{"compound": "single adsorbed titanium atom on (0001)-oriented ruthenium strained 1.5% in biaxial tension", "method": "r2SCAN+rVV10", "shortest distance to an Ru atom at the transition state of the lowest-barrier hop [Å]": 2.31, "adatom height at the transition state of the easiest hop, relative to the clean surface's outermost atom [Å]": 1.75, "Bader charge at the saddle point of the lowest-barrier hop [e]": 1.11, "magnitude of the adatom's Hirshfeld magnetic moment (spin only) at the easiest hop's transition state [μ_B]": 0.00}
{"compound": "(101)-oriented alpha-cristobalite SiO2 with a silanol number of 4.9 OH/nm2 (all single silanols)", "system": "reaction Ga-O-H* + Ti(OMe)4 → Ga-O-Ti(OMe)3* + MeOH (next cycle's ligand exchange; following O-H* + GaMe3 → O-GaMe2* + CH4 and then O-GaMe2* + H2O → O-GaMe(OH)* + CH4 and then O-GaMe(OH)* + H2O → O-Ga(OH)2* + CH4; the grafted Ga is bonded to one O and one OH of the surface), 1.63 nm² supercell", "method": "HSE06-D3(BJ)//r2SCAN+rVV10", "remark": "not checked against measurements; the reference surface relaxed to a lower form; the starting fragment isn't quite the equation's", "reaction energy with reactants and products at infinite separation [eV]": -0.17, "reaction energy from separated reactants to separated products at the most favorable site found [eV]": -0.69, "relative energy of the adsorbed product state before desorption (separated reactants = 0) [eV]": -1.25, "ΔE for desorption of the volatile product [eV]": 1.08}